Simulation summary

compound  symmetry  functional  remark  ΔE_mix vs. Cm In₃Ga₂P₃As₂ and Cm Al₃Ga₂P₃As₂ [meV atom⁻¹]
ordered Al₀.₂In₀.₄Ga₀.₄P₀.₆As₀.₄  Cm  DFT-LDA  doubtful: it includes the strain energy of another functional's geometry  3.308